First-principles data

formula  case  theory  remark  result
hydroxylated α-quartz SiO₂(0001) surface with a geminal silanol density of 9.7 OH/nm²  etch step (*O)SiF3 + HF(g) + HF(g) → *OH + HF(g) + SiF4(g) (HF breaking the last Si-O back bond, with a second HF as the proton's relay; once the site has reacted with 1 HF), 1.44 nm² supercell  rev-vdW-DF2//r2SCAN+rVV10  r2SCAN+rVV10 missed its lab check on barriers; a higher saddle may lie on the way; other bonds change too; the saddle covers only a later part of the step  energy barrier from the adsorbed state 0.88 eV; transition-state energy vs. reactants at infinite separation -0.13 eV; largest cumulative energy rise from any state to a later one on the reaction and desorption pathway 0.88 eV
amorphous Si3N4 with 4.3 F and 4.3 NH per nm²  etch step (*N)SiF3 + HF(g) + HF(g) → *NH + HF(g) + SiF4(g) (HF breaking the last Si-N back bond, with a second HF as the proton's relay; once the site has reacted with 2 HF), at the Si that starts bonded to F at 1.57, F at 1.57, F at 1.58 and N at 1.68 Å, whose 1.68 Å bond breaks, 1.16 nm² cell  r2SCAN+rVV10  this method missed its lab check on barriers; a higher saddle may lie on the way; a proton is already shared or passed in the adsorbed state; its edge-sharing tetrahedra may be unusually reactive; one patch of a glass that a learned potential made; one site of one small amorphous model; the reference surface relaxed to a lower form; the surface is metastable, as it has a lower form  activation energy Ea with respect to the adsorbed reactant state 1.44 eV
otherwise H-covered Ge(110)  reaction F* + H* → HF(g) (recombinative desorption) at two top atoms that face each other across a trough (Ge-F and Ge-H), 1.36 nm² cell  HSE06-D3(BJ)//r2SCAN+rVV10  r2SCAN+rVV10 missed its lab check on barriers; no saddle was found  barrier height 1.99 eV
bare Si(111)-(2×2) with adatoms and rest atoms  etch step F2(g) → 2 F (each on 1 Si) (F2 breaking its F-F bond), 1.54 nm² supercell  r2SCAN+rVV10  not checked against measurements; a spin crossing wasn't calculated; no saddle was found  activation energy from the initial state 0.00 eV
dimerized Si₀.₅Ge₀.₅(100)-(2×1) with all dimer atoms singly capped by hydrogen  etch step (*Si)2Si(OH)2 + H2O(g) + H2O(g) → (*Si)Si(OH)3 + *SiH + H2O(g) (H2O breaking the Si-Si back bond, with a second H2O as the proton's relay; once the site has reacted with 1 H2O), central Si, starting bonds to O/O/Si/Si = 1.64/1.65/2.36/2.36 Å, dissociation of the 2.36 Å bond, 1.22 nm² per cell  HSE06-D3(BJ)//r2SCAN+rVV10 with a ωB97M-V cluster correction  r2SCAN+rVV10 missed its lab check on barriers; one random arrangement of the alloy  activation energy Ea with respect to the adsorbed reactant state 1.50 eV; relative TS energy (separated reactants = 0) 0.50 eV; backward barrier from the surface-bound products 1.72 eV